Calculated properties

Formula, Symmetry, Method, Result
V2Ni9Sb, P4/mmm, r²SCAN, logarithmic volume derivative of the magnetic moment 4.27; B 210 GPa
Cs2HgSb4S8, P-1, r2SCAN+rVV10 shifted to the HSE06 gap, index of refraction at 589 nm for light polarized 35° from the c-axis 2.59; real part of the refractive index at 589 nm with the electric field 28° off the a axis 2.72; refractive index at 589 nm for light polarized at 39° to b 2.81